DFT results

Crystal & Space group & Theory & Remark & Bulk modulus B [GPa] \\
\hline
ScCuGa2 & R-3m & PET-MAD-S 1.6 (machine-learned potential) & - & 88 \\
Cr3Si-type Nb3Pt & - & LDA & - & 237 \\
BaNiSO & Cmcm & r2SCAN & - & 70 \\
RuCoNi2Si8 & P4/mmm & PET-OMat-S (machine-learned potential) & - & 159 \\
BaLaRh2Ge2 & P4mm & HSE06 & doubtful: it relaxed to a cell whose proportions differ from the given one's by over 8% & 32 \\
CsGeTeS2 & P1 & PBEsol & - & 14 \\
ordered Au2Te0.5Se2.5 & I4/m & SevenNet-l3i5 (machine-learned potential) & - & 51 \\
W2CuRuIr2Rh2 & C222 & MACE-MPA-0 (machine-learned potential) & - & 317 \\